Cd4TeS3 in P-43m
functional: Stillinger-Weber (force field)
mixing energy relative to CdS and CdTe in the F4̄3m structure: 33.92 meV per atom